crystal  symmetry  case  theory  remark  result
zirconium chloride  P2/c  +2.25% shear deformation between [010] and [001]  PBE+D3(BJ)  -  E$_{strained}$ − E$_{unstrained}$ 0.439 meV atom⁻¹; tangential stress 0.224 GPa
ScSb$_{3}$Se$_{2}$Te$_{4}$  -  freestanding sheet, uniaxial strain ε$_{yy}$ = +2.4%, y in-plane and ⊥ shortest lattice vector  PET-OMAD-S+D3(BJ) (machine-learned potential)  -  E$_{strained}$ − E$_{unstrained}$ 2.372 meV atom⁻¹; uniaxial stress as force per unit width (positive for tension) 1.090 N/m
hcp elemental magnesium  -  -1.6% (11-20) biaxial strain  PET-OMAD-S (machine-learned potential)  -  E$_{strained}$ − E$_{unstrained}$ 2.523 meV atom⁻¹; mean in-plane stress (negative in compression) -1.179 GPa
Rb$_{2}$Mg$_{8}$YLuSb$_{8}$  C2/m  -1% (001) biaxial strain  PBEsol  -  E$_{strained}$ − E$_{unstrained}$ 1.422 meV atom⁻¹; mean in-plane stress (negative in compression) -0.787 GPa
tetragonal potassium hexabromostannate(IV)  -  +2.4% (001) biaxial strain  MACE-MPA-0 (machine-learned potential)  -  E$_{strained}$ − E$_{unstrained}$ 1.718 meV atom⁻¹; mean in-plane stress (negative in compression) 0.273 GPa
GaAlP$_{2}$  R3m  +3% (0001) biaxial strain  PW91  -  E$_{strained}$ − E$_{unstrained}$ 20.42 meV atom⁻¹; mean in-plane stress (negative in compression) 4.980 GPa
Sr$_{2}$TiSnO$_{6}$  I4/m  uniaxially strained by +1.5% along [001], zero transverse strain  LDA  -  E$_{strained}$ − E$_{unstrained}$ 2.824 meV atom⁻¹; longitudinal stress in uniaxial tension (+) or compression (−) 4.794 GPa
MnCoAlSi  F-43m  uniaxial strain ε = +1.5% along [111]  PET-OMat-S (machine-learned potential)  -  E$_{strained}$ − E$_{unstrained}$ 1.935 meV atom⁻¹; longitudinal stress in uniaxial tension (+) or compression (−) 3.580 GPa
SnSi2O6  C222  +2.4% uniaxial strain along [010]  rigid-ion Morse (force field)  -  E$_{strained}$ − E$_{unstrained}$ 2.102 meV atom⁻¹; longitudinal stress in uniaxial tension (+) or compression (−) 1.747 GPa
BiSbSe$_{3}$  -  freestanding sheet, ε$_{biax}$ = +1.2% in plane  PBEsol  -  E$_{strained}$ − E$_{unstrained}$ 2.168 meV atom⁻¹; mean in-plane 2D stress (positive = tensile) 1.029 N/m
yttrium monoaluminate  Imma  uniaxial strain ε = -2.25% along [100]  r²SCAN  -  E$_{strained}$ − E$_{unstrained}$ 6.271 meV atom⁻¹; longitudinal stress in uniaxial tension (+) or compression (−) -8.650 GPa
Hg5SeTe4  Cm  -0.5% biaxial strain in the (001) plane  PET-OMat-S+D3(BJ) (machine-learned potential)  -  E$_{strained}$ − E$_{unstrained}$ 0.218 meV atom⁻¹; mean in-plane stress (negative in compression) -0.212 GPa
MgCdZn4O6  Cm  +3.6% shear strain between [001] and [010]  MACE-MPA-0 (machine-learned potential)  -  E$_{strained}$ − E$_{unstrained}$ 1.660 meV atom⁻¹; tangential stress 1.138 GPa
Zn2SSe  R3m  +2.25% uniaxial strain along [1-100]  PBE  -  E$_{strained}$ − E$_{unstrained}$ 2.537 meV atom⁻¹; longitudinal stress in uniaxial tension (+) or compression (−) 1.832 GPa
lanthanum scandium oxide  P6$_{3}$/mmc  uniaxial strain ε = +3% along [0001]  MACE-MPA-0 (machine-learned potential)  -  E$_{strained}$ − E$_{unstrained}$ 5.739 meV atom⁻¹; longitudinal stress in uniaxial tension (+) or compression (−) 3.958 GPa
2H-ScCuO2  P63/mmc  -1.2% biaxial strain in the (10-10) plane  PET-OMat-S+D3(BJ) (machine-learned potential)  -  E$_{strained}$ − E$_{unstrained}$ 3.764 meV atom⁻¹; mean in-plane stress (negative in compression) -4.038 GPa
anatase titanium(IV) oxide  I4$_{1}$/amd  uniaxial strain ε = -2% along [001]  GFN1-xTB (tight binding)  -  E$_{strained}$ − E$_{unstrained}$ 0.932 meV atom⁻¹; longitudinal stress in uniaxial tension (+) or compression (−) -1.489 GPa
LaYAl$_{2}$O$_{6}$  R32  -1% (0001) biaxial strain  PBE  -  E$_{strained}$ − E$_{unstrained}$ 3.252 meV atom⁻¹; mean in-plane stress (negative in compression) -4.584 GPa
SnSiO$_{4}$  Cmmm  +2.4% (001) biaxial strain  PET-OMAD-S (machine-learned potential)  -  E$_{strained}$ − E$_{unstrained}$ 13.70 meV atom⁻¹; mean in-plane stress (negative in compression) 8.763 GPa
indium monophosphide  -  under biaxial strain of +2% in the (001) plane, other dimensions fixed  GFN1-xTB (tight binding)  -  E$_{strained}$ − E$_{unstrained}$ 9.235 meV atom⁻¹; mean in-plane stress (negative in compression) 2.650 GPa
ZrAsBr  -  freestanding sheet, ε$_{biax}$ = +4% in plane  PBEsol  -  E$_{strained}$ − E$_{unstrained}$ 24.59 meV atom⁻¹; mean in-plane 2D stress (positive = tensile) 2.233 N/m
cubic boron monophosphide  -  uniaxial strain ε = -1% along [110]  PBE+D3  doubtful  E$_{strained}$ − E$_{unstrained}$ 1.418 meV atom⁻¹; longitudinal stress in uniaxial tension (+) or compression (−) -3.958 GPa
Mg$_{2}$PtPd  Fm-3m  uniaxial strain ε = +0.5% along [111]  EAM (force field)  -  E$_{strained}$ − E$_{unstrained}$ 0.288 meV atom⁻¹; longitudinal stress in uniaxial tension (+) or compression (−) 1.037 GPa
hexagonal CsMgCl3  P63/mmc  -1.2% biaxial strain in the (0001) plane  PBE  -  E$_{strained}$ − E$_{unstrained}$ 1.146 meV atom⁻¹; mean in-plane stress (negative in compression) -0.391 GPa